- VFeAs2 (space group Pmc21), spins up-down-up-down: LDA density of states within about 0.4 eV of the Fermi level 0.960 states/eV per atom, largest spin moment on one atom 0.743 μB, energy relative to the parallel start 29.16 meV per Fe atom